When a C dangling bond (backed by three Si, a C adatom over a second-layer C) with added Cl near the interface of SiO2 on the polar faces of 4H-SiC (0.4 Å into the amorphous SiO2 from interface 1, the Si face, (0001), of 4H-SiC against SiO2) is calculated with HISS (remark: one site in one model; shallow levels aren't counted; a lower structure may be missing; the passivant also bonds to other atoms; the defect moves or rebonds away from this site), the most stable defect charge state at the valence-band edge of 4H-SiC is 2 e and the q(EF = EC), 4H-SiC is 0.00 e.